DFT results

According to r2SCAN meta-GGA, the (01-12) facet of NiGeO3 [R-3, No. 148] (on: anion) has an E_ads(H) on an anion of -0.15 eV.
At the r²SCAN+rVV10 level, Y6UO12 [R-3, No. 148] shows a formation enthalpy of -3.88 eV atom⁻¹.
At the r²SCAN+rVV10 level, CuIn3Sb2Te2 [Cm, No. 8] shows a bulk modulus K of 47 GPa.
At the r2SCAN meta-GGA level, ZrF4 [P21/c] shows a shear modulus of elasticity of 42 GPa and a Young's modulus of elasticity of 112 GPa.
According to DFT-LDA, YPd2P2 [I4/mmm] has a volume per atom of 15.7 Å3/atom.
At the r2SCAN meta-GGA level, HfCl [Fm-3m] shows a volume per atom of 17.7 Å3/atom.
At the r2SCAN meta-GGA level, the (11-22) surface of Zr5ZnSb3 [P63/mcm] shows a surface energy σ of 1.47 J/m².
At the r2SCAN meta-GGA level, Zr2CuAl5 [P4/mmm, No. 123] shows an average vacancy-set energy of 1.42 eV.
At the r2SCAN meta-GGA level, the (100) facet of half-Heusler CuCdSb shows an E_vac − EF of 4.33 eV.
According to HSE06 hybrid DFT, Sr3ZrTi2O9 [C2/m, No. 12] has a volume per atom of 12.5 Å3/atom.
At the r2SCAN meta-GGA level, the (100) surface of Tb2SiO4Se [Pbcm] (remark: 4f levels left out) shows an ionization potential (IP) of 5.63 eV.
According to r²SCAN+rVV10, the (11-2) facet of InTe5 [Cm, No. 8] has a surface energy σ of 0.29 J/m².
At the r²SCAN+rVV10 level, HoAuS2 [P3m1] shows a formation enthalpy of -1.37 eV atom⁻¹.
At the r²SCAN+rVV10 level, V_{Mg} (q = 0) in KMgSb [P4/nmm, No. 129] shows a vacancy-induced Δμ_tot of 0.00 μB.
At the r2SCAN meta-GGA level, Ag8Al7NbO16 [P-3m1, No. 164] shows a ρ_calc of 6.30 g/cc, a decomposition energy ΔEd (compound minus competing phases) of 150 meV/atom, a cohesive energy per atom of 5.19 eV atom⁻¹ and a DOS at the Fermi level of 0.19 per eV per atom.
According to r²SCAN+rVV10, the (111) facet of Ba3Sn2 [P4/mbm, No. 127] has a surface energy σ of 0.61 J/m².
At the r2SCAN meta-GGA level, K2Ga4O7 [P-31m, No. 162] shows a ρ_calc of 5.04 g/cc, a decomposition energy ΔEd (compound minus competing phases) of -4 meV/atom and a cohesive energy per atom of 4.60 eV atom⁻¹.
According to r2SCAN meta-GGA, the (010) facet of TiReB [Cmcm, No. 63] has a surface energy σ of 3.48 J/m².
At the r²SCAN+rVV10 level, Cs2AgVS4 [Fddd, No. 70] shows a bulk modulus K of 20 GPa.
According to r2SCAN meta-GGA, O_{i} in Zr5O2N [C2/c, No. 15] has a binding energy of an extra oxygen atom to the host lattice of 4.84 eV, an effective volume of one added oxygen atom of 0.7 Å³ and an O-induced change in net cell magnetic moment (one atom added) of 0.00 μB.
According to r²SCAN+rVV10, pyrite-type ZnSe2 has a magnetic moment per atom of 0.00 μB/atom.
According to r2SCAN meta-GGA, the (100) facet of AgAuO2 [P21/c, No. 14] has a surface energy σ of 1.04 J/m².
At the r²SCAN+rVV10 level, zinc-blende GaBi shows a ρ_calc of 7.34 g/cc, a decomposition energy ΔEd (compound minus competing phases) of 5 meV/atom, a cohesive energy per atom of 2.78 eV atom⁻¹ and a DOS at the Fermi level of 0.05 per eV per atom.
According to HSEsol, La3Au3Bi4 [I-43d, No. 220] has a calculated electronic band gap of 0.81 eV.